Calculated properties

Q: What does DFT (LDA) give for NbZrSi4 (F222) (2.5 GPa)?
A: The density of electronic states g(E) within roughly 0.2 eV on either side of the Fermi level is 0.224 states/eV per atom.

Task: estimate the DFT-PBE result for MnRu3B2C2 (P-6m2) (remark: doubtful: it includes the strain energy of another functional's geometry).
Answer: ΔE_f 0.2 eV/atom

Task: estimate the PBE+D3(BJ) result for HfZrS3Se (P3m1).
Answer: atomic volume 22 Å^3/atom

Q: What does AM05 give for PdNi (P-6m2) ((10-10)-plane biaxial strain: +1.5%)?
A: The density of electronic states g(E) within roughly 0.2 eV on either side of the Fermi level is 1.976 states/eV per atom, the mean carrier speed at the Fermi energy is 2.054 10⁵ m/s, the spin polarisation of the electronic states near the Fermi level is -80.70 %, the maximum local spin moment is 0.816 μ_B, the E(ε) − E(0) is 5.159 meV/atom and the ⟨σ_∥⟩ (tension positive) is 4.300 GPa.

Task: estimate the r²SCAN+D3(BJ) result for Hg3S2Te (I-4m2).
Answer: ΔE_f -0.2 eV/atom

Task: estimate the DFT-PBE result for GaAl2N3 (P6_3mc) (+1.8% [1-100]/[0001] shear strain).
Answer: average nearest-neighbor distance ⟨d_NN⟩ 1.916 Å, minimum first-shell distance around N 1.910 Å and distance from N to its farthest first-shell neighbor 1.988 Å

Q: What does SCAN give for Hf2SSe2Te (P3m1) (ordered P3m1 structure with 30% unlike-atom pairs)?
A: The density of electronic states g(E) within roughly 0.4 eV on either side of the Fermi level is 0.142 states/eV per atom.

Task: estimate the PET-OMat-S (machine-learned potential) result for CdMnO2 (C2/m) (remark: doubtful).
Answer: G_H 48.21 GPa, modulus of elasticity (Hill average) 128.8 GPa, Poisson's ratio from the Hill-averaged bulk and shear moduli 0.336, longitudinal sound velocity v_l (polycrystalline) 5.444 km/s, polycrystalline shear wave velocity 2.705 km/s and elastic Debye temperature θ_D 388.8 K

Q: What does DFT-PBEsol give for Mg5S4Te (R3m)?
A: The CBM effective mass is 0.24 mₑ.

Task: estimate the DFT (LDA) result for Ca2BiCl (P3m1).
Answer: stiffness matrix element C33 52.35 GPa, stiffness matrix element C44 5.92 GPa, Poisson's ratio from the Hill-averaged bulk and shear moduli 0.357, longitudinal sound velocity v_l (polycrystalline) 3.317 km/s, polycrystalline shear wave velocity 1.564 km/s and elastic Debye temperature θ_D 163.7 K

Task: estimate the DFT-PBEsol result for Hf3ZrO8 (Amm2) (+1% strain applied along the [001] axis).
Answer: distance from Zr to its farthest first-shell neighbor 2.070 Å and average lateral strain -0.107 %

Q: What does DFT-PBE give for Hf2ZrTiN4 (Cm)?
A: The density of electronic states g(E) within roughly 0.2 eV on either side of the Fermi level is 0.366 states/eV per atom.

Task: estimate the vdW-DF result for ZrSi3C4 (Pmm2) (remark: doubtful: it includes the strain energy of another functional's geometry).
Answer: ΔE_f 0.5 eV/atom

Task: estimate the DFT-PBEsol result for Ge3Si (R3m) ((11-20)-plane biaxial strain: -1.2%) (remark: without LO-TO splitting).
Answer: highest-frequency Γ mode without LO–TO splitting 405 1/cm

Task: estimate the RPBE result for MgSiNSb (P3m1) (remark: doubtful: the gap is so narrow that the bands may be inverted).
Answer: hole conductivity effective mass (directional harmonic mean) 0.208 mₑ

Task: estimate the DFT-PBE result for NaH6TeO6F (R3) (-1.6% uniaxial strain along [0001]).
Answer: average lateral strain 0.595 %